Computed values

Compound, Space group, Case, Theory, Remark, Result
bare C54-TiSi2(001) versus amorphous SiO2 with 4.1 OH per nm², -, "initial uptake of HfCl4 with no inhibitor, precursor at 10 Pa", transition-state theory on optB88-vdW//r2SCAN+rVV10 (no better than guessing on published processes), "r2SCAN+rVV10 missed its lab check on sticking probabilities; first steps on ideal surfaces, not a film's selectivity; one patch of a glass that a learned potential made; the slab has a lower form; this approach missed its lab check on selectivity; uptake on TiSi2(001) may be too high", "log₁₀ of the uptake selectivity ratio, TiSi2(001) over SiO2, at 150 °C 0.0; log₁₀ of the uptake selectivity ratio, TiSi2(001) over SiO2, at 250 °C 0.0; log₁₀ of the uptake selectivity ratio, TiSi2(001) over SiO2, at 350 °C 0.1"
the reaction Ni(PF3)4(g) + SiH2I2(g) → NiSi(s) + 4 PF3(g) + 2 HI(g), -, -, optB88-vdW//rev-vdW-DF2, "this method missed its lab check, putting depositions too far uphill", "reaction energy from total electronic energies 2.23 eV; Gibbs reaction energy at 200 °C, all gases at 1 bar each -0.90 eV; Gibbs reaction energy at 300 °C, all gases at 1 bar each -1.47 eV; Gibbs reaction energy at 400 °C, all gases at 1 bar each -2.04 eV"
"a rearranged form of bare β-Ga2O3(010), after adsorbing 15.3 HCl per nm²", -, 1.37 nm² cell, r2SCAN+rVV10, "a rebuilt layer, which a real surface needn't reach", "initial mean Bader charge on lifted surface O with 3 bonds to added H -1.21 e; mean Bader charge on the modified surface, lifted O bonded to 3 added H -1.20 e"
dissociation of SiCl2N(C(CH3)(NCH(CH3)2))(CH(CH3)2)* into SiClN(C(CH3)(NCH(CH3)2))(CH(CH3)2)* and Cl* on Co/Si-terminated CoSi(100), -, -, r2SCAN+rVV10//rev-vdW-DF2, not checked against measurements; the slab's lower magnetic state isn't used, "reaction energy E_rxn, non-interacting separate adsorbates 0.03 eV"
the reaction CH3N(CH3)CH2C(CH3)(O)O* + O* → CH3N(CH2)CH2C(CH3)(O)O* + OH* on Cu(111), -, -, harmonic transition-state theory on RPBE//rev-vdW-DF2, -, "common logarithm of the rate constant of the forward reaction in s⁻¹ per site, at 200 °C and unit coverages 6.5; common logarithm of the rate constant of the forward reaction in s⁻¹ per site, at 300 °C and unit coverages 7.9; common logarithm of the rate constant of the forward reaction in s⁻¹ per site, at 400 °C and unit coverages 8.8; log10 of the reverse rate constant in s⁻¹ at 300 °C, per site at unit coverages 7.4"
4H-carborundum, -, "germanium substituting for carbon, 4H structure, h site of the C sublattice, 1 × 10^20 charge-neutral defects per cm³", PBEsol (partly with r2SCAN force constants) + T-matrix and Boltzmann transport, the same calculation in r2SCAN missed its lab check, average defect scattering rate of 2 THz phonons from mass contrast alone 0.45 ns⁻¹; average defect scattering rate of 3 THz phonons from mass contrast alone 2.9 ns⁻¹; average defect scattering rate of 4 THz phonons from mass contrast alone 14 ns⁻¹; average defect scattering rate of 6 THz phonons from mass contrast alone 220 ns⁻¹; average defect scattering rate of 8 THz phonons from mass contrast alone 88 ns⁻¹; average defect scattering rate of 12 THz phonons from mass contrast alone 65 ns⁻¹
wurtzite gallium mononitride, -, "silicon substituting for nitrogen, charge -1, C3v symmetry, local vibrational mode: the 2nd highest of 2, in a phonon gap", r²SCAN, "its lab check passed, but had no case like this", ²⁸Si→³⁰Si isotope shift of the harmonic frequency for the defect's Si atom -10.5 1/cm
rhombohedral ZnInGaO4 (IGZO), "R3m, no. 160", magnesium substituting for indium, r²SCAN, -, magnesium Bader net charge at a total defect charge of +1 1.76 e; magnesium Bader net charge at a total defect charge of -1 1.76 e
wurtzite AlN(0001) capacitor with short-circuited W(110) electrodes, -, "6 cation monolayers, single-domain state, abrupt contacts to body-centred cubic W strained onto the film", r2SCAN+rVV10, not checked against measurements; the film is so thin that its interfaces distort its middle, "E⊥ in the film (normal to the film plane, negative if opposing P) 7.1 MV/cm"
clean Si(001)-(2×1) apart from the reaction site, -, "reaction AlCl2* → AlCl* + Cl* (decomposition of an adsorbed fragment; the group's Cl moves to a surface Si atom that is two bonds from its site, and its Al atom bonds to a surface Si atom that is three or more bonds from its site) at the two atoms of one dimer (Si-AlCl2 and Si-Cl), 2.36 nm² surface cell", r2SCAN+rVV10, the initial surface has a lower form; the surface rearranged as it relaxed, ZPE correction to the reaction energy 0.02 eV
aqueous-phase ligand substitution step [Co(H2O)6]²⁺ + C2H3N ⇄ [Co(C2H3N)(H2O)5]²⁺ + H2O, -, "ligand, in any protonation state: acetonitrile", ωB97M-V/SMD//B3LYP-D4 with no outer waters, this method missed its lab check; the method's mean absolute error on like measurements is 8.1 log units, lg K for complex formation at 25 °C -0.5; standard reaction Gibbs energy at 25 °C 2.7 kJ mol⁻¹
beta-Si3N4, P63/m, "C on N's site next to C on Si's site, charge +1, C1 symmetry, local vibrational mode: the highest of 4, in a phonon gap", r²SCAN, the structure may be metastable in r2SCAN, fractional contribution to the mode kinetic energy from a N atom in the neighbourhood of the defect 0.27; fraction of the mode's kinetic energy on an N atom 1.54 Å from the defect's C (larger fraction of 2 such atoms) 0.12; fraction of the mode's kinetic energy localized on the defect's C atom nearest to C 0.09; fractional contribution to the kinetic energy of the mode from one nitrogen atom located 1.84 Å from the defect carbon 0.09; fractional contribution to the mode kinetic energy from a Si atom in the neighbourhood of the defect 0.06; kinetic energy distribution (KED) fraction for the more weakly contributing of 2 N atoms located 1.54 Å from the defect C 0.05